Calculated properties

## monoclinic KPtGa2 (space group P21/c)
r2SCAN+rVV10 results
bulk modulus: 43 GPa

## orthorhombic Sr2Am2O5 (space group Cmcm)
DFT (r2SCAN) results
bulk modulus: 104 GPa

## Ga4Si3P3N13 (space group P-43n)
DFT-PBEsol results
bulk modulus: 177 GPa

## hexagonal WO3 (space group P6)
DFT (r2SCAN) results
bulk modulus: 132 GPa
lab value: WO3 (P21/c): bulk modulus = 27 GPa

## YCo4B4 (space group P42/n)
DFT (r2SCAN) results
bulk modulus: 224 GPa

## monoclinic Co3Ir (space group P2/m)
DFT (r2SCAN) results
bulk modulus: 225 GPa

## Hg3Pb (space group Cmcm)
DFT (r2SCAN) results
bulk modulus: 24 GPa

## orthorhombic Pt3Cd7 (space group Imm2)
DFT (r2SCAN) results
bulk modulus: 82 GPa

## CaCuSb (space group P4/nmm)
DFT-PBEsol results
bulk modulus: 59 GPa

## tetragonal Mg5PdCd4Si10P20 (space group I-4)
DFT (r2SCAN) results
bulk modulus: 83 GPa

## Zr5In2C3H2 (space group P3m1)
DFT (r2SCAN) results
bulk modulus: 137 GPa

## tetragonal Ti2Ru2PtTe (space group I4/mmm)
DFT (r2SCAN) results
bulk modulus: 47 GPa

## tetragonal YNi2Si2 (space group I4/mmm)
DFT (r2SCAN) results
bulk modulus: 146 GPa

## rhombohedral RaCd30S31 (space group R-3)
DFT (r2SCAN) results
bulk modulus: 78 GPa

## cubic In2W3O12 (space group P213)
DFT (r2SCAN) results
bulk modulus: 43 GPa

## rhombohedral SrYSi2Te6 (space group R3)
r2SCAN+rVV10 results
bulk modulus: 24 GPa

## orthorhombic ThNi3 (space group Cmcm)
r2SCAN+rVV10 results
bulk modulus: 121 GPa

## monoclinic Ca3Pt2 (space group C2/m)
DFT (r2SCAN) results
bulk modulus: 50 GPa

## LuZr3N4 (space group Pm-3m)
DFT (r2SCAN) results
bulk modulus: 246 GPa

## tetragonal PrNi2As2 (space group P4/nmm)
DFT (r2SCAN) results
bulk modulus: 127 GPa

## tetragonal Sc4ZrN5 (space group I4/m)
DFT (r2SCAN) results
bulk modulus: 225 GPa

## tetragonal Ta4Sb (space group P4/nmm)
DFT (r2SCAN) results
bulk modulus: 74 GPa

## Nb3Ir2SnO (space group Fd-3m)
DFT (r2SCAN) results
bulk modulus: 228 GPa

## cubic Dy5Al3O12 (space group Ia-3d)
DFT (r2SCAN) results
bulk modulus: 164 GPa

## trigonal GaAl5O9 (space group P-3)
DFT (r2SCAN) results
bulk modulus: 253 GPa

## monoclinic ZnMoO4 (space group P2/c)
r2SCAN+U+rVV10 results
bulk modulus: 159 GPa

## Co24Zn7GaN6 (space group R-3m)
DFT (r2SCAN) results
bulk modulus: 207 GPa

## triclinic GdGa23B8N32 (space group P1)
DFT (r2SCAN) results
bulk modulus: 191 GPa

## Cs4MgIn2As4 (space group Pccm)
DFT (r2SCAN) results
bulk modulus: 14 GPa

## rhombohedral Ti3Fe5Ge2 (space group R-3m)
DFT (r2SCAN) results
bulk modulus: 226 GPa

## triclinic CaGd7Al7SiO24 (space group P1)
DFT (r2SCAN) results
bulk modulus: 204 GPa

## monoclinic V4Pd2C3 (space group C2/m)
DFT (LDA) results
bulk modulus: 248 GPa